Simulation summary

Crystal & Space group & System & Method & Remark & Result \\
\hline
aluminum nitride & P6$_{3}$mc & ordered alloy with yttrium at a site fraction x = 1/2 on the aluminum sublattice, wurtzite structure, neutral AlYN2 cell of symmetry P3m1, Y fills whole (0001) planes, in shear on (10-10) along [-12-10], other stresses relaxed & r2SCAN & - & relative volume change at 15.7% shear strain -0.3 %; relative volume change at 17.5% shear strain -0.3 %; relative volume change at 21% shear strain 0.4 % \\
one Nb atom on free-standing graphene with a divacancy whose 4 rim atoms each carry one H & - & where it lands & r2SCAN+rVV10 & - & Bader partial charge of niobium 1.44 e; Hirshfeld-partitioned spin magnetization on Nb 1.03 μB; total spin moment of the cell 1 μB; shortest Nb-C distance 2.20 Å \\
amorphous ternary oxide containing gallium and zinc in a mole ratio of 2 to 1 & - & O atom (bonded to 3 Ga at 1.88 to 1.91 Å), defect-free, quenched sample 2 & r2SCAN with semicore states & such values missed their lab check; a learned potential made the glass & ¹⁷O quadrupole coupling constant (C_Q) 6.31 MHz \\
gaseous Si(OMe)3(OtBu)⁺ & - & doublet, cation of: (tert-butoxy)trimethoxysilane & ωB97X-D3(BJ) & - & ZPVE 6.935 eV \\
amorphous GaF$_{3}$ & - & reaction Ga* + 3 F* + Al(CH3)3(g) → Ga vacancy + GaF2(CH3)(g) + AlF(CH3)2(g) at a top Ga atom (originally bonded to 5 F), 1.39 nm² cell & HSE06-D3(BJ)//r2SCAN+rVV10 & r2SCAN+rVV10 missed its lab check on which materials etch; one site of one small amorphous model & overall reaction energy per atom removed 1.19 eV \\
the reaction AlH2Br* → AlHBr* + H* on Al-terminated Al3Ta(110) & - & - & harmonic transition-state theory on rev-vdW-DF2 & this method missed its lab check on barriers & log10 k$_{fwd}$ (s⁻¹) at 200 °C 6.3; log10 k$_{fwd}$ (s⁻¹) at 300 °C 7.6; log10 k$_{fwd}$ (s⁻¹) at 400 °C 8.6; log₁₀ of the surface reaction probability per collision from the gas phase at 300 °C 0.0 \\
Mo(110) slab with a p(2×1) array of O adatoms in threefold-coordinated hollows (½ monolayer) & - & surface O atom (bonded to 3 Mo, and to Si of the adsorbate; 0.3 Å above the adsorbate-free surface's top heavy atom) beside reacted SiH3(NMe2) (split into C2H8NSi (on Mo and O) and H (on Mo)), coverage 0.89 per nm² & r2SCAN ΔSCF on r2SCAN+rVV10 geometries & its lab check passed, but had no case like this; other products may be lower & binding energy E$_{b}$ of the oxygen 1s level with respect to the Fermi energy after calibration to one experimental line 531.76 eV \\
alpha-silicon nitride & - & Be$_{\mathrm{Si}}$, on the 6c site with 4 N neighbours at a mean 1.73 Å & HSE06 & - & zero-phonon line for electron capture in charge state -1 4.50 eV; Franck-Condon shift d$_{FC}$ for capture of an electron by a center of charge -1 0.86 eV; average phonon energy for electron capture in charge state -1 96 meV; Huang–Rhys factor S (lower bound, electron capture, q = -1) 8.9; classical ΔE$_{b}$ for nonradiative electron capture at charge -1 3.89 eV; E$_{em}$ (radiative e⁻ capture, initial charge -1) 3.65 eV \\
an O vacancy with added F near the interface of amorphous Al2O3 on β-Ga2O3(-201) & - & 1.1 Å into the amorphous Al2O3 from interface 1 & r2SCAN & one site in one model; shallow levels aren't counted & stable charge across the gap of β-Ga2O3 1 e \\
amorphous Ta$_{2}$O$_{5}$ surface with an OH density of 4.7 nm⁻² & - & reaction [C2H5O]* + HfCl4 → Cl* + [C2H5O]HfCl3 at a full inhibitor layer of ethanol (bound by EtOH + OH* → C2H5O* + H2O; 4.7 per nm²), 1.27 nm² cell, gas at 10 Pa & transition-state theory on optB88-vdW//r2SCAN+rVV10 & not checked against measurements; from a constrained structure, not a true saddle; in the adsorbed product the ligand only bridges to the surface; one patch of a glass that a learned potential made; the products lie above the transition state; the slab has a lower form; the top may be a constrained point on the way into the layer; with estimated vibrations & lg(r$_{net}$ / s⁻¹) per site, competing pathways excluded, T = 150 °C 2.5; lg(r$_{net}$ / s⁻¹) per site, competing pathways excluded, T = 250 °C 1.9; lg(r$_{net}$ / s⁻¹) per site, competing pathways excluded, T = 350 °C 1.6 \\
clean GaN(0001)-2×2 with Ga adatoms & - & reaction H2O(g) → OH* + H* (dissociative adsorption; OH goes to the Ga rest atom and H to the Ga adatom) at an adatom and the nearest rest atom (bare Ga and bare Ga), 1.05 nm² cell & rev-vdW-DF2//r2SCAN+rVV10 & not checked against measurements & precursor-state adsorption energy before reaction (negative = bound) -1.14 eV; E(product) − E(separated reactants) -1.48 eV \\
pristine Ta(110) & - & ordered monolayer of the phosphonic acid C12H27O3P (R-PO(OH)2 → RPO3H* + ½ H2, R = dodecyl), 3.72 molecules per nm², 2 per cell & BEEF-vdW on rev-vdW-DF2 geometries & this kind of calculation missed its lab check; such changes were mostly too negative & ΔΦ -2.65 eV \\